Simulation summary

- ZnPt4Co(110) surface [P4/mmm], 5.8 Å thick film: PBEsol γ_surf 2.29 J m⁻²
- ordered PtSe0.25S1.75 [Pm]: HSE06+D3 average bond length from S to its 3 closest atoms 2.373 Å, average bond length from Se to its 3 closest atoms 2.470 Å
- Al2NiTi6 [P-62m], neutral Ti vacancy defect (14-fold site), 27 atoms/cell: r2SCAN+rVV10 DOS near E_F (about ±0.4 eV) 1.073 states/eV per atom
- AuRhV3 [I4mm], substitutional Ag impurity at the Rh site, 1 out of 5: HSE06 DOS near E_F (about ±0.4 eV) 0.516 states/eV per atom
- SrN6 [Fddd], (010) surface, 8.6 Å film: LDA (remark: doubtful: it includes the strain energy of another functional's geometry) γ_surf 0.41 J m⁻²
- FeTaB(10-10) surface [P-62m], 20.5 Å thick film: vdW-DF-cx DOS near E_F (about ±0.2 eV) 0.612 states/eV per atom
- ordered In0.8Al0.2Sb(100) surface [I-4m2], 9.1 Å thick film: BEEF-vdW (remark: doubtful: it includes the strain energy of another functional's geometry) γ_surf 0.40 J m⁻²
- TaW3S2Se6 [Pm], I substituting for Se (site 5 of 6), 1 in 12: optB88-vdW (remark: doubtful: it includes the strain energy of another functional's geometry) substitutional energy 1.46 eV
- As2SSe2 [C2/m]: PBE0 median optical excitation energy 3.381 eV
- Co3Ir5Ru4 [P3m1]: MS-PBEl DOS near E_F (about ±0.4 eV) 0.988 states/eV per atom, spin polarization around the Fermi energy -0.97 %, maximum site-projected spin moment 1.713 μ_B
- Au4Ni4PdAgSr2 [C2]: r²SCAN average bond length from Au to its 6 closest atoms 2.674 Å, average bond length from Ni to its 6 closest atoms 2.618 Å
- La6SiGe2Se3 [P-1], substitutional P impurity at the Ge site, 1 out of 6: PET-OMat-S (machine-learned potential) substitutional energy -1.89 eV
- Au3YCa2 [Cmmm], neutral Ca vacancy defect, 24 atoms/cell: r2SCAN+SOC DOS near E_F (about ±0.4 eV) 0.594 states/eV per atom
- 2H-NbS2 [P63/mmc]: vdW-DF-cx DOS near E_F (about ±0.4 eV) 0.710 states/eV per atom
- Al2GaB2N5 [Imm2]: r²SCAN electron effective mass 0.42 m_0
- Al4PAs2Sb(100) surface [I-42m], 11.5 Å thick film: PBEsol CBM depth below vacuum 4.74 eV
- MoTa2Se4Te2 [P3m1], neutral Ta antisite on the Mo site, 36 atoms/cell: r2SCAN+rVV10 average outward displacement of the defect's nearest neighbors 0.059 Å, largest displacement magnitude among host-lattice atoms 0.125 Å
- wolframite-type gallium niobate: PBEsol B_0 205 GPa
- Zn4Ag [C2/m]: PBEsol B_0 97 GPa
- RhIrY2 [Fm-3m], substitutional Au impurity at the Ir site, 1 out of 8: vdW-DF2 substitutional energy 0.28 eV
- tetrataenite (NiFe), (110)-oriented surface, 5.2 Å thick film: WC net magnetic moment μ 1.78 μ_B/atom
- RhBa2 [P-3m1]: r²SCAN (remark: doubtful) DOS near E_F (about ±0.2 eV) 0.608 states/eV per atom
- Co5V4 [I4/mmm]: SevenNet-0 (machine-learned potential) c44 111.5 GPa, ν_H 0.369, longitudinal sound velocity v_l (polycrystalline) 5.802 km/s, transverse sound velocity v_t of the polycrystalline aggregate 2.641 km/s, Debye characteristic temperature from elastic data 393.3 K
- In5Ga3Se7S [P1], neutral In interstitial, 32-atom cell: HSE06+D3(BJ) calculated widest gap in the density of states around E_F 1.151 eV, calculated energy of the lowest unoccupied state relative to the highest occupied state 0.000 eV
- TaSiC2 [Cm], substitutional Ge impurity at the Si site (site 1 of 2), 1 out of 12: PBEsol substitutional energy 1.43 eV
- SrBaNCl(11-20) surface [R3m], 3.9 Å thick film: r2SCAN+D4+SOC CBM depth below vacuum 1.15 eV
- AgFeSc2 [P4/mmm]: HISS+SOC calculated energy band gap 0.00 eV
- Pt [Fm-3m], Mo substituting for Pt, 1 in 27: r²SCAN unit-cell parameter a 3.939 Å, average nearest-neighbor distance at the 12-coordinate dopant site 2.743 Å, ΔV/V (per-atom volumes) -0.051 %
- L12 In3Yb(111) surface, 5.3 Å thick film: r²SCAN (remark: doubtful) mean nearest-neighbour distance 3.105 Å, separation of the film's two opposite outermost atomic planes 2.836 Å, shortest interatomic contact 3.086 Å
- Cd6SSe2Te3 [Cm], neutral Cd vacancy defect (site 6 of 6), 36 atoms/cell: r²SCAN average outward displacement of the defect's nearest neighbors -0.167 Å, largest displacement magnitude among host-lattice atoms 0.393 Å
- Al2SrBa2As4(010) surface [C2/m], 4.2 Å thick film: HSE12s (remark: doubtful: it includes the strain energy of another functional's geometry) γ_surf 0.49 J m⁻²
- TiCeGe(100) surface [I4/mmm], 4.0 Å thick film: PBEsol+SOC net magnetic moment μ 0.63 μ_B/atom